[GGA-PBEsol] cubic Cr4InAuSe8 (space group F-43m): volume = 21.4 A^3/atom